First-principles data

| compound | case | method | remark | result |
|---|---|---|---|---|
| amorphous InGaZnO4 of low density (4.75 g/cm³) | O atom (bonded to 2 In and 1 Ga at 1.84 to 2.10 Å), defect-free, quenched sample 3 | HSE06 on r2SCAN geometries | such values missed their lab check; a learned potential made the glass | ¹⁷O QCC (C_Q) 4.76 MHz |
| amorphous oxide with a metal composition of In:Ga:Zn = 3:1:2 | O atom (bonded to 3 In; 3.31 Å from the defect) at interstitial H (charge -1; as a hydroxyl; nearest metals Ga at 2.5 Å, In at 2.8 Å, Zn at 2.8 Å, Zn at 3.2 Å and Ga at 3.3 Å) | HSE06 on r2SCAN geometries | such values missed their lab check; a learned potential made the glass; it may ionize in a larger cell; metals trap two of the electrons, and in HSE06 such forms are almost never as stable as charge +1 | ¹⁷O QCC (C_Q) 4.59 MHz |
| amorphous oxide with a metal composition of In:Ga:Zn = 5:1:3 | O atom (bonded to 2 In and 2 Zn; 3.51 Å from the defect) at interstitial H (charge -1; as a hydroxyl; nearest metals Zn at 2.4 Å, Zn at 2.4 Å, In at 2.7 Å, In at 2.7 Å and Ga at 2.7 Å) | LAK on r2SCAN geometries | such values missed their lab check; a learned potential made the glass; it may ionize in a larger cell; metals trap two of the electrons, and in HSE06 such forms are almost never as stable as charge +1 | ¹⁷O QCC (C_Q) -2.82 MHz |
| amorphous In-Ga oxide (In:Ga = 1:1) | O atom (bonded to 3 In; 3.26 Å from the defect) at interstitial H (charge -1; as a hydroxyl; nearest metals In at 2.7 Å, In at 2.7 Å, Ga at 2.9 Å, In at 3.0 Å and In at 3.0 Å) | LAK on r2SCAN geometries | such values missed their lab check; a learned potential made the glass; metals trap two of the electrons, and in HSE06 such forms are almost never as stable as charge +1 | ¹⁷O QCC (C_Q) 4.29 MHz |
| amorphous In-Ga oxide (In:Ga = 1:2) | O atom (of a hydroxyl; neighbours Ga at 1.87 Å (which has 5 O), In at 2.18 Å (6 O); H at 0.984 Å; 0.98 Å from the defect) at interstitial H (charge +1; as a hydroxyl; nearest metals Ga at 2.5 Å, Ga at 2.6 Å, In at 2.7 Å, Ga at 2.7 Å and In at 2.9 Å) | LAK on r2SCAN geometries | such values missed their lab check; a learned potential made the glass; includes a lasting rearrangement of the glass | ¹⁷O QCC (C_Q) 6.33 MHz; asymmetry η$_Q$ of the quadrupole coupling tensor 0.47 |
| amorphous Ga-Zn oxide (Ga:Zn = 1:5) | O atom (bonded to 1 Ga and 3 Zn; 3.15 Å from the defect) at interstitial H (charge +1; as a hydroxyl; nearest metals Zn at 2.4 Å, Zn at 2.4 Å, Zn at 2.6 Å, Zn at 2.8 Å and Zn at 2.8 Å) | LAK on r2SCAN geometries | such values missed their lab check; a learned potential made the glass; includes a lasting rearrangement of the glass | ¹⁷O QCC (C_Q) 1.98 MHz |
| amorphous oxide with a metal composition of In:Ga:Zn = 1:2:1 | O atom (bonded to 1 In and 2 Ga; 3.57 Å from the defect) at an O vacancy (charge 0; the missing O was bonded to 1 In and 2 Ga; nearest metals In at 1.6 Å, Ga at 1.7 Å, Ga at 2.9 Å, In at 3.1 Å and Zn at 3.4 Å) | LAK on r2SCAN geometries | such values missed their lab check; a learned potential made the glass; includes a lasting rearrangement of the glass | ¹⁷O QCC (C_Q) 3.33 MHz |
| amorphous oxide with a metal composition of In:Ga:Zn = 2:1:3 | O atom (bonded to 3 In and 1 Zn at 2.09 to 2.39 Å), defect-free, quenched sample 2 | DFT-r2SCAN | such values missed their lab check; a learned potential made the glass | ¹⁷O QCC (C_Q) -3.48 MHz; asymmetry η$_Q$ of the quadrupole coupling tensor 0.31 |
| a-InZnO (In:Zn = 1:3) | O atom (bonded to 2 In and 2 Zn; to 3 In and 2 Zn without the defect; 3.57 Å from the defect) at interstitial H (charge -1; as a hydroxyl; nearest metals Zn at 2.4 Å, Zn at 2.4 Å, In at 2.5 Å, In at 2.6 Å and Zn at 3.4 Å) | DFT-r2SCAN | such values missed their lab check; a learned potential made the glass; it may ionize in a larger cell; metals trap two of the electrons, and in HSE06 such forms are almost never as stable as charge +1 | ¹⁷O QCC (C_Q) 1.30 MHz; asymmetry η$_Q$ of the quadrupole coupling tensor 0.45 |
| amorphous Ga$_2$O$_3$ | O atom (bonded to 3 Ga at 1.88 to 1.96 Å), defect-free, quenched sample 3 | r2SCAN with semicore states | such values missed their lab check; a learned potential made the glass | ¹⁷O QCC (C_Q) 6.11 MHz |
| amorphous In-Ga-Zn oxide (In:Ga:Zn = 1:3:6) | O atom (bonded to 1 In and 3 Zn at 1.92 to 2.12 Å), defect-free, quenched sample 3 | HSE06 on r2SCAN geometries | such values missed their lab check; a learned potential made the glass | ¹⁷O QCC (C_Q) 3.11 MHz |
| amorphous In-Ga-Zn oxide (In:Ga:Zn = 3:1:1) | O atom (bonded to 3 In and 1 Ga; 3.85 Å from the defect) at an O vacancy holding two H (charge 0; as two H on metals; the missing O was bonded to 2 In and 2 Zn; nearest metals Zn at 1.9 Å, In at 2.2 Å, Zn at 2.5 Å, In at 2.5 Å and Zn at 3.0 Å) | DFT-r2SCAN | such values missed their lab check; a learned potential made the glass | ¹⁷O QCC (C_Q) 3.35 MHz; asymmetry η$_Q$ of the quadrupole coupling tensor 0.09 |
| amorphous oxide with a metal composition of In:Ga:Zn = 1:3:2 | O atom (bonded to 3 In and 1 Zn; 3.16 Å from the defect) at an O vacancy (charge 0; the missing O was bonded to 1 In, 1 Ga and 1 Zn; nearest metals Ga at 1.4 Å, Zn at 1.6 Å, In at 2.4 Å, Ga at 3.1 Å and In at 3.4 Å) | DFT-r2SCAN | such values missed their lab check; a learned potential made the glass | ¹⁷O QCC (C_Q) 2.78 MHz; asymmetry η$_Q$ of the quadrupole coupling tensor 0.40 |
| amorphous In-Ga-Zn oxide (In:Ga:Zn = 1:1:2) | O atom (bonded to 1 In, 1 Ga and 1 Zn at 1.85 to 2.09 Å), defect-free, quenched sample 4 | HSE06 on r2SCAN geometries | such values missed their lab check; a learned potential made the glass | ¹⁷O QCC (C_Q) 5.65 MHz |
| amorphous Ga-Zn oxide (Ga:Zn = 1:1) | O atom (bonded to 3 Ga at 1.85 to 1.87 Å), defect-free, quenched sample 2 | LAK on r2SCAN geometries | such values missed their lab check; a learned potential made the glass | ¹⁷O QCC (C_Q) 4.49 MHz |
| a-GaZnO (Ga:Zn = 2:1) | O atom (bonded to 3 Ga; 3.96 Å from the defect) at an O vacancy holding one H (charge +1; as H on metal; the missing O was bonded to 3 Ga; nearest metals Ga at 1.8 Å, Ga at 2.0 Å, Ga at 2.3 Å, Zn at 3.2 Å and Ga at 3.3 Å) | LAK on r2SCAN geometries | such values missed their lab check; a learned potential made the glass | ¹⁷O QCC (C_Q) 5.42 MHz |
| amorphous oxide with a metal composition of In:Ga:Zn = 1:4:1 | O atom (bonded to 2 In and 1 Ga; 3.32 Å from the defect) at interstitial H (charge -1; as a hydroxyl; nearest metals Ga at 2.4 Å, In at 2.4 Å, Ga at 2.6 Å, Ga at 2.7 Å and Ga at 3.3 Å) | HSE06 on r2SCAN geometries | such values missed their lab check; a learned potential made the glass; metals trap two of the electrons, and in HSE06 such forms are almost never as stable as charge +1; includes a lasting rearrangement of the glass | ¹⁷O QCC (C_Q) 5.60 MHz |
| amorphous In-Zn oxide (In:Zn = 1:1) | O atom (bonded to 3 In and 1 Zn; 3.67 Å from the defect) at interstitial H (charge +1; as a hydroxyl; nearest metals Zn at 2.5 Å, Zn at 2.6 Å, Zn at 2.6 Å, Zn at 2.7 Å and Zn at 2.7 Å) | LAK on r2SCAN geometries | such values missed their lab check; a learned potential made the glass; the structure isn't a minimum in HSE06; includes a lasting rearrangement of the glass | ¹⁷O QCC (C_Q) 2.96 MHz |
| amorphous oxide with a metal composition of In:Ga:Zn = 2:3:1 | O atom (bonded to 1 In, 1 Ga and 1 Zn; to 1 In, 2 Ga and 1 Zn without the defect; 3.50 Å from the defect) at interstitial H (charge -1; as a hydroxyl; nearest metals Ga at 2.5 Å, Ga at 2.6 Å, Ga at 2.6 Å, In at 2.9 Å and In at 2.9 Å) | DFT-r2SCAN | such values missed their lab check; a learned potential made the glass; it may ionize in a larger cell; metals trap two of the electrons, and in HSE06 such forms are almost never as stable as charge +1 | ¹⁷O QCC (C_Q) 2.72 MHz; asymmetry η$_Q$ of the quadrupole coupling tensor 0.51 |
| amorphous oxide with a metal composition of In:Ga:Zn = 2:1:1 | O atom (bonded to 4 In; 3.47 Å from the defect) at an O vacancy holding one H (charge -1; as H on metal; the missing O was bonded to 3 In and 1 Ga; nearest metals In at 1.8 Å, In at 2.4 Å, Ga at 2.6 Å, In at 3.5 Å and In at 3.6 Å) | LAK on r2SCAN geometries | such values missed their lab check; a learned potential made the glass; it may ionize in a larger cell; metals trap two of the electrons, and in HSE06 such forms are almost never as stable as charge +1; includes a lasting rearrangement of the glass | ¹⁷O QCC (C_Q) 3.72 MHz |
| amorphous oxide with a metal composition of In:Ga:Zn = 4:2:3 | O atom (bonded to 4 In at 2.20 to 2.40 Å), defect-free, quenched sample 3 | r2SCAN with semicore states | such values missed their lab check; a learned potential made the glass | ¹⁷O QCC (C_Q) -2.49 MHz |
| amorphous In$_2$O$_3$ | O atom (bonded to 4 In; 2.98 Å from the defect) (the lower in coupling of 2 such) at an O vacancy holding one H (charge +1; as H on metal; the missing O was bonded to 3 In; nearest metals In at 2.3 Å, In at 2.7 Å, In at 2.8 Å, In at 2.8 Å and In at 3.6 Å) | HSE06 on r2SCAN geometries | such values missed their lab check; a learned potential made the glass | ¹⁷O QCC (C_Q) 2.39 MHz |
| amorphous In-Ga oxide (In:Ga = 3:1) | O atom (bonded to 3 In and 1 Ga at 1.99 to 2.21 Å), defect-free, quenched sample 1 | DFT-r2SCAN | such values missed their lab check; a learned potential made the glass | ¹⁷O QCC (C_Q) -2.03 MHz; asymmetry η$_Q$ of the quadrupole coupling tensor 0.86 |
| amorphous oxide with a metal composition of In:Ga:Zn = 10:1:1 | O atom (bonded to 3 In and 1 Zn; 3.69 Å from the defect) at an O vacancy holding one H (charge -1; as H on metal; the missing O was bonded to 3 In and 1 Zn; nearest metals In at 1.7 Å, In at 2.0 Å, In at 2.3 Å, In at 3.5 Å and In at 3.9 Å) | LAK on r2SCAN geometries | such values missed their lab check; a learned potential made the glass; it may ionize in a larger cell; metals trap two of the electrons, and in HSE06 such forms are almost never as stable as charge +1 | ¹⁷O QCC (C_Q) 1.38 MHz |
| amorphous In-Zn oxide (In:Zn = 1:5) | O atom (bonded to 2 In and 2 Zn; 3.37 Å from the defect) at an O vacancy holding two H (charge +2; as one H on metal and a hydroxyl; the missing O was bonded to 3 In; nearest metals In at 2.1 Å, In at 2.2 Å, In at 2.9 Å, Zn at 3.5 Å and In at 3.6 Å) | DFT-r2SCAN | such values missed their lab check; a learned potential made the glass; the sign means little, as η is near 1 | ¹⁷O QCC (C_Q) 0.96 MHz; asymmetry η$_Q$ of the quadrupole coupling tensor 0.97 |
| amorphous oxide with a metal composition of In:Ga:Zn = 5:1:6 | O atom (bonded to 1 Ga and 3 Zn; to 1 Ga and 2 Zn without the defect; 3.70 Å from the defect) at an O vacancy (charge +2; the missing O was bonded to 1 In and 3 Zn; nearest metals Zn at 1.8 Å, Zn at 2.4 Å, Zn at 2.5 Å, Zn at 2.9 Å and In at 3.2 Å) | DFT-r2SCAN | such values missed their lab check; a learned potential made the glass | ¹⁷O QCC (C_Q) -3.70 MHz; asymmetry η$_Q$ of the quadrupole coupling tensor 0.49 |
| a-GaZnO (Ga:Zn = 5:1) | O atom (bonded to 2 Ga and 1 Zn at 1.82 to 2.12 Å), defect-free, quenched sample 1 | HSE06 on r2SCAN geometries | such values missed their lab check; a learned potential made the glass | ¹⁷O QCC (C_Q) 5.47 MHz |
| amorphous oxide with a metal composition of In:Ga:Zn = 2:2:1 | O atom (bonded to 3 In and 1 Zn at 1.99 to 2.17 Å), defect-free, quenched sample 6 | LAK on r2SCAN geometries | such values missed their lab check; a learned potential made the glass | ¹⁷O QCC (C_Q) 1.77 MHz |